Compound & Space group & Case & Method & Remark & Result \\
\hline
tetragonal MoSi2 & I4/mmm & silver impurity atoms dissolved, chemical potentials bounded by the elemental phases or spontaneous vacancy formation, competing compounds not considered & RPBE on r²SCAN geometries & not checked against measurements; may not be converged with the cell's size; this route is in doubt & equilibrium interstitial diffusion activation energy Q in the Mo-rich limit, measured from its lowest-energy site 6.69 eV; equilibrium interstitial diffusion activation energy Q in the Si-rich limit, measured from its lowest-energy site 6.11 eV \\
CHCHCHCHCHCH adsorbate on Co(0001) & - & - & rev-vdW-DF2 & - & net adsorbate charge (Bader partitioning of the electron density) -1.03 e; adsorbate-induced work function change, one adsorbate per 0.85 nm² -1.04 eV; maximum harmonic vibrational wavenumber of the adsorbate 3007 cm-1 \\
amorphous phase of InGaZnO4 (3 K/ps quench) & - & O atom (bonded to 1 Ga and 2 Zn; 3.39 Å from the defect) at interstitial H (charge +1; as a hydroxyl; nearest metals Ga at 2.3 Å, Zn at 2.4 Å, Zn at 2.5 Å, Ga at 2.6 Å and Zn at 3.2 Å) & LAK on r²SCAN geometries & such values missed their lab check; a learned potential made the glass & ¹⁷O quadrupole coupling constant (C_Q) 3.55 MHz \\
gas-phase reaction Ru(EtCp)(dmpd) + H2 → Ru(dmpd)H + EtCpH & - & dmpd: 2,4-dimethylpentadienyl & PBE0-D3(BJ) & - & magnitude of the imaginary frequency at the transition state 926 cm-1; R(H-H) at the transition state, bond breaking 1.338 angstrom; Ru-C distance of the breaking bond at the TS 2.415 angstrom; forming C-H bond length in the transition state 1.616 angstrom; forming Ru-H bond length in the transition state 1.619 angstrom \\
uncovered (111) face of copper & - & C atom (in C5MoO5; bonded to O and Mo, and to Cu of the surface; one of 2 alike) of the adsorbed product of the step Mo(CO)6 → Mo(CO)5* + CO*, adsorption density 1.14 nm⁻² & r²SCAN ΔSCF on r²SCAN+rVV10 geometries & its lab check passed, but had no case like this; the product may have lower forms & C 1s BE (vs. E_F, one-point calibration to experiment) 285.99 eV \\
ferroelectric LiNbO3 & - & interstitial tantalum (Ta_i), atoms exchanged with reservoirs of the pure elements & r²SCAN with HSE06 band edges & a lower state may be missing; an unsure finite-size correction; the guest may have taken a host atom's site; not checked against measurements & E_form (E_F at midgap) -6.75 eV; favored charge state for the Fermi level at the gap center 5 e \\
aqueous [Sr(C5H7O2)(H2O)6]⁺ & - & dodecahedral, singlet, ligand bound by 2 carbonyl O; ligand, in any protonation state: acetylacetonate & ωB97M-V/SMD//B3LYP-D4 with 12 explicit outer waters & - & total IAO charge on the outer water molecules 0.26 e \\
gas-phase dissociative electron attachment e⁻ + CuCp(SMe2) → Cu(SMe2)⁻ (as loosely held pieces) + Cp & - & - & PBE0-D3(BJ)//ωB97X-D3(BJ) & not checked against measurements; a ground state's spin is unsure & thermodynamic threshold (T = 0 K) 2.46 eV \\
amorphous SiO2 bearing 4.1 OH groups per square nanometer & - & C atom (bonded to 3 H and O; one of 4 alike) of intact adsorbed Ti(OMe)4, adsorption density 0.69 nm⁻² & PBEsol ΔSCF on r²SCAN+rVV10 geometries & not checked against measurements; one small patch, and a learned potential made the glass; the surface is metastable, as it has a lower form & core-level C 1s binding-energy shift (relative to C bonded to 3 H and O in gaseous Ti(OMe)4) 0.11 eV \\
Ta in place of one Co atom 0.1 Å below the Co/Si-terminated CoSi(100) surface & - & - & RPBE on rescaled rev-vdW-DF2 geometries & the same calculation in rev-vdW-DF2 missed its lab check on pure metals & E_seg (vs. equivalent site 4.3 Å deep, negative when this site is preferred) -0.94 eV \\
process e⁻ + MoCl5(OH) → MoCl5⁻ + OH (DEA, gas phase) & - & - & PBE0-D3(BJ)//ωB97X-D3(BJ) & not checked against measurements & thermodynamic threshold (T = 0 K) -2.24 eV \\
gas-phase protolysis Ru(EtCp)(dmpd) + HI → Ru(EtCp)I + Hdmpd & - & Hdmpd: 2,4-dimethyl-1,3-pentadiene, dmpd: 2,4-dimethylpentadienyl & ωB97X-D3(BJ) & - & entropy of reaction at 298 K and 1 bar 95.9 J/(mol K); vibrational zero-point term in Δ_rH 7.4 kJ/mol \\
diamond cubic Si & Fd-3m & Mg on Si's site, charge 0, spin 1, about C3v symmetry, nucleus: Si with 4 Si at 2.34 to 2.36 Å, 3.69 Å from the atom with the most spin, mean of 3 alike & DD-PBE0 on HSE06 geometries & the isotropic part lacks core polarization & isotropic hyperfine interaction with the ²⁹Si nucleus -5.48 MHz; ²⁹Si anisotropic HFCC A_aniso (A∥ = A_iso + 2A_aniso) -1.88 MHz \\
zinc-doped wurtzite BeO (41.7% of cation sites) & - & cell and ions relaxed to zero stress, one Be28Zn20O48 SQS cell, single ferroelectric domain & r2SCAN & not checked against measurements & clamped-film piezoelectric coefficient d33,f along c 2.41 pm/V \\
(001)Si/Si3N4 structure & - & N atom (bonded to 4 Si at 1.78 to 1.98 Å; 3.0 Å from the defect's centre; 1.8 Å into the amorphous Si3N4 from the interface) at an N vacancy (charge 0; spin moment 1 μB; 3.3 Å into the amorphous Si3N4 from the interface) in a stack & HSE06 ΔSCF & atoms' shifts narrowly missed their lab check; one small model of the interface; the mean of any spin-split line & N 1s chemical shift relative to the same atom in the absence of the defect -0.12 eV \\
cubic CRu3Sc & Pm-3m & - & r²SCAN+SOC + Boltzmann transport & the same calculation in r2SCAN missed its lab check & resistivity due to electron-phonon scattering at 295 K 13.5 micro-ohm cm; resistivity due to electron-phonon scattering at 373 K 18.0 micro-ohm cm; resistivity due to electron-phonon scattering at 673 K 36.0 micro-ohm cm \\
clean (0001) facet of Ru & - & reaction HfCp(NMe2)3 → Hf(C5H5)(NMe2)2* + NMe2* (HfCp(NMe2)3 = (cyclopentadienyl)tris(dimethylamido)hafnium) at a full inhibitor layer of bis(dimethylamino)dimethylsilane (bound by SiMe2(NMe2)2 → SiC6H17N2* + ½ H2; 1.9 per nm²), 1.57 nm² supercell, gas pressure 10 Pa & transition-state theory on rev-vdW-DF2//r²SCAN+rVV10 & not checked against measurements; a product has no bond to the surface, and might desorb; an unconfirmed saddle; the inhibitors move aside, over an unknown barrier; the product can fall back, so it assumes a further step that takes 1 s; with estimated vibrations & log10(r_net / s⁻¹) per site at 150 °C, competing reactions neglected -33.5; log10(r_net / s⁻¹) per site at 250 °C, competing reactions neglected -29.0; log10(r_net / s⁻¹) per site at 350 °C, competing reactions neglected -27.5 \\
the reaction MoH2Cp2* + H* → MoH2(Cp)* + CpH* on Mo(321) & - & - & harmonic transition-state theory on optB88-vdW//rev-vdW-DF2 & the same calculation in rev-vdW-DF2 missed its lab check on barriers; only an estimate, as no saddle converged & log10 of the forward rate coefficient in s⁻¹ per surface site at 200 °C, for unit coverages of the reactants -5.8; log10 of the forward rate coefficient in s⁻¹ per surface site at 300 °C, for unit coverages of the reactants -2.6; log10 of the forward rate coefficient in s⁻¹ per surface site at 400 °C, for unit coverages of the reactants -0.4; log10 of the reverse reaction rate per site in s⁻¹ at unit coverages and 300 °C -5.5 \\
wurtzite ZnO & P63mc & Ge on Zn's site, in its lowest form at each charge & HSE06 & not checked against measurements & minimum eigenvalue of the elastic dipole tensor P(q = +2), electron chemical potential at the VBM (positive for a defect that expands the host) 3.7 eV; intermediate principal value of the elastic dipole tensor (positive = expansive) for charge state +2, Fermi level at the VBM 6.0 eV; largest elastic dipole eigenvalue at charge +2, Fermi energy at the valence-band maximum (positive if the lattice expands) 6.0 eV \\
aqueous cleavage of the Hf-O bond of Hf(OH)3-OAl(OH)2(H2O) (a cluster model of doped or mixed HfO2) by HCl & - & microsolvated by 3 additional H2O, c(preassociated etchant) = 1 mol/L, entering ligand first adds to the metal center & ωB97M-V/SMD//B3LYP-D4 & this method missed its lab check; includes the metal's uptake of water; the metal may hold too few waters; forms with a further bridge, which can be much lower, were left out & electronic complexation energy (reactant complex minus separated reactants) -174.9 kJ/mol; ΔE_elec of TS1 (Hf-Cl formation) vs. separated reactants -146.3 kJ/mol; electronic energy of the intermediate (bond intact, new non-water ligand on the metal) relative to separated reactants -177.0 kJ/mol; ΔE(TS2, Hf–O cleavage) relative to separated reactants -137.4 kJ/mol; ΔE_el(separated reactants → product complex) -165.3 kJ/mol \\
the gas-phase reaction Al(CH3)F2 → AlF + CH3F & - & - & transition-state theory on CCSD(T)//PBE0-D3(BJ) with Lindemann falloff & the same calculation in ωB97M-V missed its lab check on main-group rates & log10(k/s⁻¹) at 300 °C and 100 Pa N2 -26.7 \\
oxygen vacancy (V_O) in the vicinity of the Al2O3/Al0.25Ga0.75N(0001) interface & - & 0.8 Å into the amorphous Al2O3 from interface 1, the Ga face, (0001), of Al0.25Ga0.75N against Al2O3, total charge +2, reaction: H in the O vacancy + H on a nearby anion → the vacancy + H2 & r²SCAN + harmonic transition-state theory & one path at one site in one model; only H's modes are counted; no tunnelling; not checked against measurements & hydrogen-to-deuterium isotope effect on the forward reaction rate at 125 °C 3.1; hydrogen-to-deuterium isotope effect on the forward reaction rate at 400 °C 2.1 \\
glassy HfO2 & - & reaction Hf-O + HBr → Hf-Br + H-O of one molecule with one Hf-O bond, single representative site, r(Hf–O) = 2.26 Å, 7 O on the attacked Hf, 4 Hf on the leaving O, angles to the bond 103°/114°/137° & PBE0-D3(BJ) on r²SCAN+rVV10 geometries & a learned potential made the glass & calculated zone-centre energy gap of the cell prior to the molecule's arrival 6.11 eV \\
N on O's site in a stack of monoclinic HfO2(010) between Mo(110) electrodes with 5.6 more O per nm² & - & 1.7 Å from the electrode's outer plane at interface 1, at a site bonded to 2 Hf + 1 Mo, 9.4×10¹³ per cm² & LAK & one site in one model; only its sign was checked against measurements & electron Schottky barrier shift (positive if the effective work function rises) 0.04 eV \\
gaseous TaH3 & - & - & PBE0-D3(BJ) & spin-orbit coupling is treated only roughly & spin-state splitting E_BS-singlet − E_triplet 25.5 kJ/mol \\
gas-phase ligand-exchange reaction Nb(CH3)3Cl2 + AlH3 → NbH(CH3)2Cl2 + AlH2(CH3) & - & - & PBE0-D3(BJ)//ωB97X-D3(BJ) & not checked against measurements & ΔH of reaction at 298 K -13.6 kJ/mol \\
In-Ga-Zn oxide (amorphous, 2:2:1 metal atomic ratio) & - & Ga atom (bonded to 4 O at 1.84 to 1.90 Å), quenched sample no. 3, free of defects & r2SCAN & such values missed their lab check; a learned potential made the glass; the sign means little, as η is near 1 & ⁷¹Ga quadrupole coupling constant (C_Q) 12.9 MHz; η (EFG) 0.93 \\
H_i in a-In-Ga-Zn-O (In:Ga:Zn = 3:1:2) & - & averaged over O sites coordinated by 1 In, 2 Ga and 1 Zn & r2SCAN & a learned potential made the glass; not checked against measurements & relative energy with respect to the average oxygen site, charge +1 -0.02 eV \\
the gas-phase dissociative electron attachment e⁻ + Et2S → CH3CH2SCH2CH2⁻ (as loosely held pieces) + H & - & parent molecule: diethyl sulfide & PBE0-D3(BJ)//ωB97X-D3(BJ) & not checked against measurements & thermodynamic threshold (T = 0 K) 2.62 eV \\
formation of [Mo(NO3)(H2O)5]²⁺ from [Mo(H2O)6]³⁺ and NO3⁻ in aqueous solution with release of H2O & - & ligand, in any protonation state: nitrate & r²SCAN-D4/SMD//B3LYP-D4 with no outer waters & the same calculation in ωB97M-V/SMD missed its lab check; the method's mean absolute error on like measurements is 8.8 log units & log stability constant (log₁₀ K) at 25 °C 5.4 \\
nucleophilic cleavage of the Si–O bond of Si(OH)3–OTi(OH)3, a molecular model of titanium silicate, by the F⁻ ion in water & - & 3 additional explicit H₂O, etchant at 1 mol L⁻¹, associative reaction path & B3LYP-D4/C-PCM & this method missed its lab check; the metal has fewer neighbors than in many solids, so may react far more easily than its film; the metal may hold too few waters; forms with a further bridge, which can be much lower, were left out & Gibbs free energy at 25 °C of the upper point relative to the lower point (points taken from the ωB97M-V barrier) 62.4 kJ/mol \\
gaseous RhHCl & - & name: chlorohydridorhodium & CCSD(T)//ωB97X-D3(BJ) & not checked against measurements & vertical ionization potential 9.33 eV; adiabatic IP (cation undergoes rearrangement) 8.08 eV; EA_v 1.69 eV; adiabatic EA 2.20 eV \\